First-principles data

## a free-standing (111) film of 5 cation layers cut from cubic (Fm-3m) ZrO2, with 4 H2O taken up on each face per 45 Å² cell
r2SCAN+rVV10 results
remark: not checked against measurements; the film left that phase as it relaxed, and what it became depends on the search
separation of cation layers 1 and 2 (layer 1 outermost, mean of the two faces): 3.058 angstrom
separation of cation layers 2 and 3 (layer 1 outermost, mean of the two faces): 3.027 angstrom

## a-GaZnO (Ga:Zn = 2:1), Ga atom (bonded to 4 O and 1 H; to 5 O without the defect; 1.87 Å from the defect) at an O vacancy holding one H (charge +1; as H on metal; the missing O was bonded to 3 Ga; nearest metals Ga at 1.8 Å, Ga at 2.0 Å, Ga at 2.3 Å, Ga at 3.3 Å and Zn at 3.4 Å)
LAK on r2SCAN geometries results
remark: such values missed their lab check; a learned potential made the glass
⁷¹Ga NMR quadrupolar coupling parameter C_Q: 23.3 MHz

## F-covered NiSi2(111) surface with Si termination (atomic F adlayer), cell cross-section 1.15 nm^2
r2SCAN+rVV10//rev-vdW-DF2 results
remark: not checked against measurements; the surface itself rearranges; may be far too high, as forms that rebuild the surface were set aside
average formation energy per adsorbed species at 10.4 per square nanometre, relative to F2 in the gas phase: -4.13 eV
average formation energy per adsorbed species at 13.0 per square nanometre, relative to F2 in the gas phase: -4.09 eV
average formation energy per adsorbed species at 16.5 per square nanometre, relative to F2 in the gas phase: -4.03 eV
average formation energy per adsorbed species at 17.4 per square nanometre, relative to F2 in the gas phase: -4.00 eV
average formation energy per adsorbed species at 18.2 per square nanometre, relative to F2 in the gas phase: -4.00 eV

## zinc-blende SiGe, complex formed by a Ge vacancy and a B dopant on a Si site, chemically ordered alloy, total spin moment of 0 μ_B in the -1 charge state and 1 μ_B in the -2 charge state
DD-r2SCAN results
remark: the same atoms are lower as another defect; the spin is unsure; the pair isn't bound at some charges; such values missed their lab check
Franck–Condon energy EFC in final charge state -1, from the ground-state geometry of initial charge state -2: 0.21 eV
Huang-Rhys parameter for charge state -1, from the relaxed geometry of charge state -2: 16
ħω_eff, charge state q = -1, along the -1/-2 configuration coordinate: 13 meV
Franck–Condon energy EFC in final charge state -2, from the ground-state geometry of initial charge state -1: 0.16 eV
Huang-Rhys parameter for charge state -2, from the relaxed geometry of charge state -1: 17
ħω_eff, charge state q = -2, along the -1/-2 configuration coordinate: 9 meV

## Ag_Mo defect in a free-standing 2H-MoS2 monolayer
DFT-HSE06 results
remark: such values missed their lab check
(+/0) charge transition level above the VBM: 0.49 eV
(+/0) charge transition level below the CBM: 1.73 eV
Fermi-level position of the +1/0 charge-state transition, with the vacuum level as zero: -5.88 eV
(0/-) charge transition level above the VBM: 1.48 eV
(0/-) charge transition level below the CBM: 0.74 eV
Fermi-level position of the 0/-1 charge-state transition, with the vacuum level as zero: -4.90 eV

## reaction SiBr* → Br* + Si* on Si/Ti-terminated C54-TiSi2(131) (axes a < b < c)
RPBE//rev-vdW-DF2 results
remark: not checked against measurements
ΔE of reaction with adsorbates at infinite separation: -1.48 eV

## reaction Ru(CH2CHCHCH2)* + O* → Ru* + CH2CHCHCH2O* on Ru(0001)
rev-vdW-DF2 results
Ru-C bond length in the transition state (breaking bond): 3.34 angstrom
length of the forming C-O bond in the transition state: 1.94 angstrom
absolute value of the transition-state imaginary frequency, frozen slab: 362 cm⁻¹
net atomic Bader charges summed over the adsorbate in the transition state: -0.97 e
ΔZPE‡ (forward): 0.00 eV

## a-InZnO (In:Zn = 1:1), In atom (neighbours O at 2.05, 2.07, 2.09 and 2.10 Å; nearest metal Zn at 3.12 Å; 2.29 Å from the defect) at an O vacancy (charge +2; the missing O was bonded to 2 In and 2 Zn; nearest metals Zn at 2.1 Å, In at 2.3 Å, In at 2.5 Å, Zn at 3.0 Å and Zn at 3.1 Å)
DFT-r2SCAN results
remark: not checked against measurements; a learned potential made the glass; without the cell's charged background, about 0.2 eV higher per unit of positive charge; with the core hole its sign may differ
In 1s BE shift (initial state only) vs. mean In BE of the defect-free film: 0.33 eV
In 1s BE shift (initial state only, same atom, defective minus pristine): 0.30 eV

## In-Ga-Zn oxide (amorphous, 10:1:1 metal atomic ratio), O atom (bonded to 3 In and 1 Zn at 2.12 to 2.28 Å), melt-quench model no. 3, without defects
r2SCAN with semicore states results
remark: such values missed their lab check; a learned potential made the glass
C_Q(¹⁷O): -1.95 MHz

## an adlayer of CN on Si/Ti-terminated Ti5Si3(0001), 1.44 nm² cell
rev-vdW-DF2 results
remark: not checked against measurements; the surface itself rearranges; at best metastable in rev-vdW-DF2; lies above a mixture of thinner and denser layers in rev-vdW-DF2
average formation energy per adsorbate at a coverage of 10.4 nm⁻², relative to gas-phase CH4, NH3 and H2: 2.10 eV

## gaseous VO(OH), name: hydroxooxovanadium
r2SCAN-D4//ωB97X-D3(BJ) results
remark: not checked against measurements; an electronic state is unsure
adiabatic IE: 7.74 eV

## Ir_3/β-Si3N4(10-10), NH2 density 4.5 nm⁻², NH density 4.5 nm⁻², putative global minimum, unreacted with the surface
DFT-PBEsol results
remark: the same calculation in r2SCAN+rVV10 missed its lab check; may include a change of the surface itself; rests on an intact structure that is metastable against reacting with the surface
energy per atom relative to the bulk metal: 3.50 eV
Eb/n relative to isolated gas-phase atoms (positive = bound): 4.88 eV